* BaPbHf2O6 (space group P4/mmm): r2SCAN meta-GGA mean electron mass 0.81 electron masses